* HfIrNi (P6₃/mmc, #194), 193Ir Mössbauer spectrum: DFT-r2SCAN isomer shift at Ir nuclei with respect to a metallic Ir absorber 0.98 mm/s